Mn4Nb2O9 [Cc] by r2SCAN+U → energy separation to the next valence band of the same spin 0.03 eV
Ca2ThNpN4 [P2/m] by r²SCAN → energy separation to the next valence band of the same spin 0.49 eV
YMnPaO6 [P312] by r2SCAN+U → energy separation to the next valence band of the same spin 0.44 eV
Ba2CuUS5 [Cmc21] by r2SCAN+rVV10 → energy separation to the next valence band of the same spin 0.12 eV